DFT results

| crystal | space group | system | method | remark | substitutional energy [eV] |
|---|---|---|---|---|---|
| Sn$_9$Y$_2$Mg | P4/mmm, tetragonal | hafnium dopant on an yttrium site, 1-in-4 replacement | LAK | doubtful: it includes the strain energy of another functional's geometry | 2.12 |
| Ga$_3$Au$_4$Ba$_2$Sb | P-4m2, tetragonal | tin dopant on an antimony site, 1-in-4 replacement | r2SCAN | - | -0.05 |
| Si$_4$C | C2, monoclinic | arsenic dopant on a silicon site (site 4 of 5), 1-in-32 replacement | PBEsol | - | 1.39 |
| Sn$_2$Sb$_2$STe$_4$ | P-3m1, trigonal | selenium dopant on a tellurium site (6-fold site), 1-in-16 replacement | rVV10 | - | -0.28 |
| Al$_2$Co | P4/mmm, tetragonal | lead dopant on an aluminum site, 1-in-16 replacement | HSE06 | - | 2.21 |
| Zr2NiGe2 | C2/m | Fe substituting for Ni, 1 in 6 | SevenNet-0 (machine-learned potential) | - | 0.57 |
| Sn$_2$Ir | Fm-3m, cubic | palladium dopant on a tin site, 1-in-16 replacement | PBEsol | - | 0.66 |
| Cu3SbSe4 | I-42m | Re substituting for Sb, 1 in 4 | PBEsol | - | 1.29 |
| AgPd$_6$Pt | Fm-3m, cubic | cadmium dopant on a palladium site, 1-in-24 replacement | LDA | doubtful: it includes the strain energy of another functional's geometry | -0.94 |
| NiRhF6 | R-3 | Mg substituting for Ni, 1 in 4 | r2SCAN+rVV10 | - | -4.61 |
| Sn$_2$Te$_3$ | R-3m, rhombohedral | bromine dopant on a tellurium site (3-fold site), 1-in-21 replacement | HSE06 | doubtful: it includes the strain energy of another functional's geometry | -0.62 |
| Ag$_3$Pd$_2$Mg$_3$ | P-62m, hexagonal | cadmium dopant on a magnesium site, 1-in-9 replacement | PBEsol | - | 0.44 |
| Ti6Pb2O | P-3m1 | Mn substituting for Pb, 1 in 6 | HSE06 | doubtful: it includes the strain energy of another functional's geometry | 0.18 |
| ordered Sn$_{0.25}$Ge$_{0.75}$ | P-6m2, hexagonal | phosphorus dopant on a germanium site (site 4 of 6), 1-in-36 replacement | PBEsol | doubtful | 0.13 |
| CaCdC2O6 | R-3 | Lu substituting for Ca, 1 in 4 | SCAN+rVV10 | doubtful: it includes the strain energy of another functional's geometry | 1.24 |
| CaV2O5 | P21/m | Cl substituting for O (next to 3 V), 1 in 20 | HSE06 | - | 4.11 |
| ThGe | Fm-3m, cubic | silicon dopant on a germanium site, 1-in-16 replacement | MACE-MPA-0 (machine-learned potential) | - | 0.31 |
| Ti3NbGe5Si3 | P2 | Zn substituting for Ge (next to 4 Ge, 1 Nb, 5 Si and 4 Ti), 1 in 15 | optB86b-vdW | doubtful: it includes the strain energy of another functional's geometry | 0.54 |
| ordered NbWS$_{2.5}$Se$_{1.5}$ | P1, triclinic | phosphorus dopant on a selenium site (site 1 of 3), 1-in-6 replacement | PET-MAD-S 1.6 (machine-learned potential) | doubtful: it includes the strain energy of another functional's geometry | 0.92 |
| BiPdMg$_2$ | P4/mmm, tetragonal | zinc dopant on a magnesium site, 1-in-16 replacement | vdW-DF-cx | doubtful: it includes the strain energy of another functional's geometry | 0.49 |
| Pb$_6$Se$_5$Te | P-3m1, trigonal | bismuth dopant on a lead site (site 1 of 3), 1-in-18 replacement | PBEsol | - | 0.77 |
| PtTaS$_2$Se$_2$ | P3m1, trigonal | iron dopant on a tantalum site, 1-in-4 replacement | HSE06 | doubtful: it includes the strain energy of another functional's geometry | 2.30 |
| Al$_2$Sr$_3$Ge$_4$ | C2/m, monoclinic | zinc dopant on an aluminum site, 1-in-6 replacement | WC | doubtful: it includes the strain energy of another functional's geometry | 0.22 |
| ordered AlP$_{0.125}$As$_{0.75}$Sb$_{0.125}$ | Pmm2, orthorhombic | tellurium dopant on an antimony site, 1-in-4 replacement | PET-OMat-S (machine-learned potential) | - | -0.47 |